Simulation summary

* Al5As8Ga3 (Cm): HSE06 computed widest gap near the Fermi level 1.892 eV, computed gap between filled and empty levels 1.892 eV